## CdSe (#225), neutral Se vacancy (V_{Se}), 32-atom cell, Cd-rich
PET-OMAD-S (machine-learned potential) results
defect formation energy: 0.79 eV

## Mg3STe2(11-20) slab (#156), 6.5 Å film
r2SCAN results
IP: 5.89 eV

## PdNiB (Pmn21), (100) surface, 4.6 Å film
LDA results
remark: doubtful: it includes the strain energy of another functional's geometry
surface energy σ: 2.53 J m⁻²

## 2H-SiC (P63mc), (11-20) surface, 6.2 Å film, hydrogen-capped
r2SCAN results
IP: 5.47 eV